With PET-OMat-S (machine-learned potential), we obtain for a neutral Ca vacancy (VCa) (13-fold site) in Ca5 In2 [#15] (supercell of 28 atoms, under indium-rich conditions) a formation energy of 0.93 eV.
Calculations on a neutral Nb vacancy (next to 8 Nb) in TiNb3 [Fm-3m] (32-atom cell, Ti-rich) with HSE (remark: doubtful: it includes the strain energy of another functional's geometry) yield a formation energy of 1.21 eV.
Calculations on a neutral Pt vacancy (VPt) (site 2 of 5) in Pt12 Ta1 Y3 [#123] (32 atoms per supercell, pure elements as reference) with r²SCAN-L (remark: doubtful: it includes the strain energy of another functional's geometry) yield a formation energy of 1.63 eV.
With GGA-PBEsol, we obtain for a neutral Fe-on-Ni antisite (FeNi) (site 6 of 9) in Co3 Fe3 Ni9 Pd1 [#6] (32 atoms per supercell, pure elements as reference) a formation energy of 0.11 eV.
With GGA-PBEsol, we obtain for a neutral N vacancy (VN) in N3 Rh1 Sr3 [#176] (28 atoms per supercell, pure elements as reference) a formation energy of 1.18 eV.
Calculations on a neutral P-on-As antisite (PAs) (site 2 of 5) in ordered In₀.₁₂₅Al₀.₈₇₅P₀.₁₂₅As₀.₈₇₅ [#8] (32 atoms per supercell, pure elements as reference) with SevenNet-l3i5 (machine-learned potential) yield a formation energy of -0.22 eV.
With LDA, we obtain for a neutral K vacancy (VK) in Cd1 Cs1 K1 Sn1 [#38] (32 atoms per supercell, pure elements as reference) (remark: doubtful: it includes the strain energy of another functional's geometry) a formation energy of 0.99 eV.
Calculations on a neutral C vacancy (VC) (next to 1 Si and 3 Ti) in C5 Si3 Ti2 [#44] (50 atoms per supercell, pure elements as reference) with HSE (remark: doubtful: it includes the strain energy of another functional's geometry) yield a formation energy of 2.20 eV.
With LDA, we obtain for the neutral In self-interstitial (Inᵢ) in Ag6 In1 Sb1 [#123] (32 atoms per supercell, pure elements as reference) (remark: doubtful: it includes the strain energy of another functional's geometry) a formation energy of 0.61 eV.
With optPBE-vdW, we obtain for the neutral S self-interstitial (Sᵢ) in Ca1 La5 S8 [#82] (28 atoms per supercell, pure elements as reference) (remark: doubtful: it includes the strain energy of another functional's geometry) a formation energy of 0.51 eV.
With GGA-PBEsol, we obtain for a neutral H interstitial in CsLaPbF6 [P3] (27-atom cell, from the pure elements) a formation energy of 1.88 eV.
Calculations on a neutral O vacancy (VO) (next to 2 Ge and 1 Si) in Ge2 Hf1 O8 Si1 [#12] (24 atoms per supercell, pure elements as reference) with r²SCAN yield a formation energy of 4.55 eV.
With PBEsol+D3, we obtain for a neutral Cu interstitial defect (Cuᵢ) in Mg1 O6 Sn3 Zn2 [#8] (24 atoms per supercell, pure elements as reference) (remark: doubtful: it includes the strain energy of another functional's geometry) a formation energy of 2.60 eV.
Calculations on a neutral Nb-on-Ti antisite (NbTi) (site 3 of 3) in Al2 C2 Nb1 Ti3 [#156] (32 atoms per supercell, pure elements as reference) with LDA (remark: doubtful: it includes the strain energy of another functional's geometry) yield a formation energy of 0.14 eV.
With r²SCAN, we obtain for a neutral Y vacancy (VY) (next to 3 Au and 4 Zn) in Au3 Y4 Zn1 [#25] (32 atoms per supercell, pure elements as reference) a formation energy of 2.76 eV.
With GGA-PBEsol, we obtain for the neutral Pt self-interstitial (Ptᵢ) in skutterudite LaPt₄Ge₁₂ (34 atoms per supercell, pure elements as reference) a formation energy of 0.13 eV.
Calculations on a neutral Al vacancy in Ba2Al [I4/mmm] (27-atom cell, Al-rich) with PET-OMat-S (machine-learned potential) yield a formation energy of 0.50 eV.
Calculations on a neutral Si-on-C antisite (SiC) in C2 Si1 Zr4 [#11] (28 atoms per supercell, pure elements as reference) with r²SCAN+D3(BJ)-ATM yield a formation energy of 1.99 eV.
With PET-OMat-S (machine-learned potential), we obtain for a neutral Ga vacancy (VGa) in Ba1 Ga1 Zn1 [#187] (24 atoms per supercell, pure elements as reference) a formation energy of 0.94 eV.
Calculations on a neutral Ga-on-In antisite (GaIn) (site 2 of 5) in As4 Ga1 In5 P2 [#156] (36 atoms per supercell, pure elements as reference) with HSE (remark: doubtful: it includes the strain energy of another functional's geometry) yield a formation energy of -0.25 eV.
With r²SCAN+rVV10, we obtain for a neutral Cl vacancy (VCl) (5-fold site) in Cl5 Rb2 S1 Ta1 [#107] (36 atoms per supercell, pure elements as reference) a formation energy of 2.97 eV.
Calculations on a neutral Pt-on-Th antisite in ThPtIn [P-62m] (27-atom cell, from the pure elements) with HSE (remark: doubtful: it includes the strain energy of another functional's geometry) yield a formation energy of 2.54 eV.
With vdW-DF2, we obtain for a neutral Au vacancy (VAu) (next to 7 Au, 1 Ba and 6 Pd) in Au7 Ba1 Pd5 [#5] (26 atoms per supercell, pure elements as reference) (remark: doubtful: it includes the strain energy of another functional's geometry) a formation energy of 0.01 eV.
Calculations on the neutral H self-interstitial (Hᵢ) in Al1 Cs1 F4 H4 O2 [#15] (24 atoms per supercell, pure elements as reference) with HSE yield a formation energy of 2.59 eV.
With r²SCAN+D3(BJ)-ATM, we obtain for a neutral Se vacancy (VSe) (site 7 of 7) in ordered Cd₀.₅Zn₀.₅S₀.₁₂₅Se₀.₈₇₅ [#156] (48 atoms per supercell, pure elements as reference) a formation energy of 3.86 eV.
With HSE, we obtain for a neutral Mg vacancy (site 2 of 2) in Mg3HgS4 [Cmmm] (32-atom cell, from the pure elements) (remark: doubtful: it includes the strain energy of another functional's geometry) a formation energy of 5.37 eV.
With optB86b-vdW, we obtain for a neutral Pt vacancy in LaPtCu4 [F-43m] (24-atom cell, from the pure elements) (remark: doubtful: it includes the strain energy of another functional's geometry) a formation energy of 2.15 eV.
With GGA-PBEsol, we obtain for the neutral Na self-interstitial (Naᵢ) in As2 In1 K2 Na1 [#15] (24 atoms per supercell, pure elements as reference) a formation energy of 0.99 eV.
Calculations on a neutral O vacancy (next to 2 Sn and 1 Zr) in HfZrSn2O8 [Pm] (24-atom cell, from the pure elements) with SevenNet-0 (machine-learned potential) yield a formation energy of 3.77 eV.
With MACE-MPA-0 (machine-learned potential), we obtain for a neutral Sb vacancy (VSb) in In1 Ni1 Sb1 [#216] (24 atoms per supercell, pure elements as reference) a formation energy of 1.15 eV.
With HSE, we obtain for a neutral Ga-on-Sb antisite (GaSb) in As1 B1 Ga1 Sb1 [#25] (32 atoms per supercell, pure elements as reference) (remark: doubtful: it includes the strain energy of another functional's geometry) a formation energy of -0.06 eV.
Calculations on a neutral Zr vacancy (VZr) (14-fold site) in Al2 Sn1 Zr5 [#69] (32 atoms per supercell, pure elements as reference) with r²SCAN-L (remark: doubtful: it includes the strain energy of another functional's geometry) yield a formation energy of 2.46 eV.